{"compound": "tetragonal AlGa4Pd3Y2", "space_group": "P-4m2", "system": "neutral Ga vacancy defect (site 1 of 3), 30-atom supercell", "method": "DFT (r2SCAN)", "avg. 1NN radial relaxation around the defect (+ outward, − inward) [Å]": -0.197, "maximum host-atom displacement [Å]": 0.463}
{"compound": "tetragonal ordered SrMgSi0.5Ge0.5", "space_group": "P4mm", "system": "neutral Mg on the Ge site, 24-atom supercell", "method": "DFT (r2SCAN)", "avg. 1NN radial relaxation around the defect (+ outward, − inward) [Å]": 0.058, "maximum host-atom displacement [Å]": 0.139}
{"compound": "monoclinic GaAu5Sc6", "space_group": "C2/m", "system": "neutral Au vacancy defect (8-fold site), 36-atom supercell", "method": "DFT (r2SCAN)", "avg. 1NN radial relaxation around the defect (+ outward, − inward) [Å]": -0.043, "maximum host-atom displacement [Å]": 0.192}
{"compound": "orthorhombic Cd4Mg2SeTe5", "space_group": "Pmm2", "system": "neutral Mg vacancy defect (site 1 of 2), 24-atom supercell", "method": "DFT (r2SCAN)", "avg. 1NN radial relaxation around the defect (+ outward, − inward) [Å]": -0.094, "maximum host-atom displacement [Å]": 0.101}
{"compound": "hexagonal Sc5Si3", "space_group": "P6_3/mcm", "system": "neutral Sc vacancy defect (8-fold site), 32-atom supercell", "method": "DFT (r2SCAN)", "avg. 1NN radial relaxation around the defect (+ outward, − inward) [Å]": 0.000, "maximum host-atom displacement [Å]": 0.162}
{"compound": "rhombohedral Sc8Ge3BiTe4", "space_group": "R-3m", "system": "neutral Sc vacancy defect (next to 1 Bi, 2 Ge and 3 Te), 32-atom supercell", "method": "DFT (r2SCAN)", "avg. 1NN radial relaxation around the defect (+ outward, − inward) [Å]": -0.031, "maximum host-atom displacement [Å]": 0.270}
{"compound": "monoclinic ZnCd5S5Se", "space_group": "Cm", "system": "neutral Cd vacancy defect (site 2 of 5), 36-atom supercell", "method": "DFT (r2SCAN)", "avg. 1NN radial relaxation around the defect (+ outward, − inward) [Å]": -0.105, "maximum host-atom displacement [Å]": 0.124}
{"compound": "tetragonal Sn4AuPd3Ba2", "space_group": "P-4m2", "system": "neutral Sn vacancy defect (site 1 of 3), 30-atom supercell", "method": "DFT (r2SCAN)", "avg. 1NN radial relaxation around the defect (+ outward, − inward) [Å]": 0.113, "maximum host-atom displacement [Å]": 0.192}
{"compound": "double perovskite WCoCa2O6", "system": "neutral Co vacancy defect, 40-atom supercell", "method": "DFT (r2SCAN)", "avg. 1NN radial relaxation around the defect (+ outward, − inward) [Å]": 0.112, "maximum host-atom displacement [Å]": 0.244}
{"compound": "MgCdHg2Se4", "space_group": "P3m1", "system": "neutral Mg vacancy, 32-atom cell", "method": "DFT (r2SCAN)", "avg. 1NN radial relaxation around the defect (+ outward, − inward) [Å]": -0.067, "maximum host-atom displacement [Å]": 0.186}
{"compound": "tetragonal GaZn3Au4Sr2", "space_group": "P-4m2", "system": "neutral Ga on the Au site (site 2 of 3), 30-atom supercell", "method": "DFT (r2SCAN)", "avg. 1NN radial relaxation around the defect (+ outward, − inward) [Å]": -0.049, "maximum host-atom displacement [Å]": 0.140}
{"compound": "rhombohedral MgSe2", "space_group": "R-3m", "system": "neutral Se on the Mg site, 24-atom supercell", "method": "DFT (r2SCAN)", "remark": "doubtful: the cell's symmetry or starting geometry may have kept it from a lower structure", "avg. 1NN radial relaxation around the defect (+ outward, − inward) [Å]": 0.087, "maximum host-atom displacement [Å]": 0.091}
{"compound": "tetragonal NiCo2Ir", "space_group": "I-4m2", "system": "neutral Co vacancy defect (site 1 of 2), 32-atom supercell", "method": "DFT (r2SCAN)", "avg. 1NN radial relaxation around the defect (+ outward, − inward) [Å]": -0.025, "maximum host-atom displacement [Å]": 0.042}
{"compound": "orthorhombic Al3In4As4Sb3", "space_group": "Imm2", "system": "neutral In vacancy defect (site 3 of 4), 28-atom supercell", "method": "DFT (r2SCAN)", "avg. 1NN radial relaxation around the defect (+ outward, − inward) [Å]": -0.220, "maximum host-atom displacement [Å]": 0.268}
{"compound": "tetragonal PdPt14Mn", "space_group": "P4/mmm", "system": "neutral Pd on the Pt site (site 2 of 5), 32-atom supercell", "method": "DFT (r2SCAN)", "avg. 1NN radial relaxation around the defect (+ outward, − inward) [Å]": -0.001, "maximum host-atom displacement [Å]": 0.005}
{"compound": "trigonal RuZr6Te2", "space_group": "P31m", "system": "neutral Zr vacancy defect (13-fold site), 27-atom supercell", "method": "DFT (r2SCAN)", "avg. 1NN radial relaxation around the defect (+ outward, − inward) [Å]": -0.026, "maximum host-atom displacement [Å]": 0.117}